With MS-PBEl, we obtain for In3AlGa2P5Bi [Cm] (remark: doubtful: it includes the strain energy of another functional's geometry) an enthalpy of mixing ΔH_mix from the Cm end members In3Al3P5Bi and In3Ga3P5Bi of -14.33 meV/atom.